First-principles data

compound & space group & system & method & remark & result \\
\hline
Al$_4$Zr$_2$C$_5$ & R$\bar{3}$m, No. 166 & Bi dopant on a Zr site (Bi$_{Zr}$), sublattice concentration 1/6 & optB86b-vdW & - & density of states within about 0.4 eV of the Fermi level 0.224 states/eV per atom \\
Sc3MnAl3Si2 & P31m & Sb substituting for Si, 1 in 6 & HSE & not the ground state & density of states within about 0.4 eV of the Fermi level 0.386 states/eV per atom; spin polarisation near the Fermi level -11.49 %; largest spin moment on one atom 3.497 μB \\
CaMg$_2$Pd$_9$ & P4/mmm, No. 123 & neutral antisite Ca on the Pd sublattice (Ca$_{Pd}$) (site 2 of 4), simulation box of 24 atoms & r²SCAN & - & density of states within about 0.4 eV of the Fermi level 0.627 states/eV per atom \\
AlB$_2$SbAs$_2$ & Cm, No. 8 & - & DFT-LDA & - & density of states within about 0.4 eV of the Fermi level 0.192 states/eV per atom \\
Sc$_9$ZrIn$_2$ & P4/mmm, No. 123 & Hf dopant on a Sc site (Hf$_{Sc}$) (site 2 of 4), 5.56% Hf substitution & GGA-PBEsol & - & density of states within about 0.4 eV of the Fermi level 1.308 states/eV per atom \\
ZrTaNb6 & Amm2 & - & OFR2 & - & density of states within about 0.4 eV of the Fermi level 1.450 states/eV per atom \\
Ti$_2$Ga & Cmcm, No. 63 & Mo dopant on a Ti site (Mo$_{Ti}$) (next to 4 Ga and 8 Ti), sublattice concentration 1/24 & GGA-PBEsol & - & density of states within about 0.4 eV of the Fermi level 1.014 states/eV per atom \\
Ti$_2$B$_3$ & Cmcm, No. 63 & neutral vacant B site (Va$_{B}$) (site 1 of 3), simulation box of 50 atoms & GGA-PBEsol & - & density of states within about 0.4 eV of the Fermi level 0.379 states/eV per atom \\
Sc4IrAl3 & Pmmm & neutral Al vacancy (next to 6 Al and 8 Sc), 32-atom cell & HSE & - & density of states within about 0.4 eV of the Fermi level 0.326 states/eV per atom \\
Mg$_3$Y$_3$PtCuAl & P3, No. 143 & neutral native Y interstitial (Y$_{i}$), simulation box of 27 atoms & r²SCAN & - & density of states within about 0.4 eV of the Fermi level 0.564 states/eV per atom \\
La$_4$Pd$_4$Zn$_3$Sn & Pm, No. 6 & - & HSE & - & density of states within about 0.4 eV of the Fermi level 0.417 states/eV per atom; energy of mixing from LaPdZn and LaPdSn in the Pnma structure 1.921 meV/atom \\
YRuIrB$_2$ & I$\bar{4}$m2, No. 119 & Pt dopant on a Ru site (Pt$_{Ru}$), sublattice concentration 1/5 & GGA-PBEsol & - & density of states within about 0.4 eV of the Fermi level 0.321 states/eV per atom \\
La$_3$Rh$_9$B$_2$Ge & P$\bar{3}$m1, No. 164 & - & r²SCAN-L & - & density of states within about 0.4 eV of the Fermi level 0.579 states/eV per atom \\
Ba4SrIn6 & P-6m2 & - & rev-vdW-DF2 & - & density of states within about 0.4 eV of the Fermi level 0.699 states/eV per atom \\
BaCa3Pd & Pm-3m & neutral B interstitial, 40-atom cell & r²SCAN+SOC & - & density of states within about 0.4 eV of the Fermi level 0.842 states/eV per atom \\
Ga$_5$Al$_3$N$_6$As$_2$ & P3m1, No. 156 & neutral vacant As site (Va$_{As}$) (next to 4 Ga), simulation box of 48 atoms & GGA-PBEsol & - & density of states within about 0.4 eV of the Fermi level 0.088 states/eV per atom \\
LaNi$_2$In & Pmma, No. 51 & Hg dopant on an In site (Hg$_{In}$), sublattice concentration 1/8 & GGA-PBEsol & - & density of states within about 0.4 eV of the Fermi level 0.671 states/eV per atom \\
WPt$_3$ & Pmmn, No. 59 & neutral antisite W on the Pt sublattice (W$_{Pt}$) (site 2 of 2), simulation box of 32 atoms & DFT-LDA & - & density of states within about 0.4 eV of the Fermi level 0.652 states/eV per atom \\
L12 TiIr$_3$ & Pm$\bar{3}$m, No. 221 & Fe dopant on an Ir site (Fe$_{Ir}$), sublattice concentration 1/24 & r²SCAN & - & density of states within about 0.4 eV of the Fermi level 0.677 states/eV per atom; spin polarisation near the Fermi level -0.95 %; net spin moment of the cell 2.651 μB; largest spin moment on one atom 2.981 μB \\
MoAl$_5$ & C2/c, No. 15 & Y dopant on a Mo site (Y$_{Mo}$), sublattice concentration 1/6 & HSE & - & density of states within about 0.4 eV of the Fermi level 0.194 states/eV per atom \\
Sn$_2$Ge$_3$C & Cm, No. 8 & neutral vacant C site (Va$_{C}$), simulation box of 30 atoms & SOGGA & - & density of states within about 0.4 eV of the Fermi level 0.265 states/eV per atom \\
Mg2ScTi3S8 & R-3m & As substituting for S (next to 1 Mg and 3 Ti), 1 in 16 & mBEEF & doubtful: the average over energy may be far from the value at the Fermi level itself, and can even change the other way & density of states within about 0.4 eV of the Fermi level 0.623 states/eV per atom \\
FeCo3Al2 & P4/mmm & - & MGGAC & - & density of states within about 0.4 eV of the Fermi level 0.248 states/eV per atom; spin polarisation near the Fermi level 23.66 %; largest spin moment on one atom 3.030 μB \\
Ca$_4$RhPd$_3$ & P4/mmm, No. 123 & neutral antisite Rh on the Pd sublattice (Rh$_{Pd}$) (site 2 of 3), simulation box of 32 atoms & r²SCAN & - & density of states within about 0.4 eV of the Fermi level 0.381 states/eV per atom \\
Sr$_2$CuSi & R3m, No. 160 & - & mTASK & - & density of states within about 0.4 eV of the Fermi level 0.425 states/eV per atom \\
Sc$_4$Rh$_2$PtGa & R$\bar{3}$m, No. 166 & Sn dopant on a Ga site (Sn$_{Ga}$), sublattice concentration 1/4 & SG4 & - & density of states within about 0.4 eV of the Fermi level 0.570 states/eV per atom \\
SrAuSi & P$\bar{6}$m2, No. 187 & - & r²SCAN+SOC & doubtful & density of states within about 0.4 eV of the Fermi level 0.480 states/eV per atom \\
L12 Ni$_3$Al & - & Zn dopant on a Ni site (Zn$_{Ni}$), sublattice concentration 1/24 & GGA-PBEsol & - & density of states within about 0.4 eV of the Fermi level 0.954 states/eV per atom; spin polarisation near the Fermi level -14.51 %; net spin moment of the cell 3.025 μB; largest spin moment on one atom 0.188 μB \\
Au$_2$AgZn & P4/mmm, No. 123 & neutral interstitial N atom (N$_{i}$), simulation box of 32 atoms & HSE & - & density of states within about 0.4 eV of the Fermi level 0.195 states/eV per atom \\
Ag3SbTe4 & C2/m & Po substituting for Te (next to 4 Ag and 2 Sb), 1 in 12 & r²SCAN & - & density of states within about 0.4 eV of the Fermi level 0.410 states/eV per atom \\
Rh2AgGa2 & P4/mbm & - & r²SCAN+SOC & - & density of states within about 0.4 eV of the Fermi level 0.368 states/eV per atom \\
Co$_4$InO$_8$ & F$\bar{4}$3m, No. 216 & Rh dopant on a Co site (Rh$_{Co}$), sublattice concentration 1/8 & r²SCAN & - & density of states within about 0.4 eV of the Fermi level 0.651 states/eV per atom; spin polarisation near the Fermi level -39.52 %; net spin moment of the cell 1.998 μB; largest spin moment on one atom 0.254 μB \\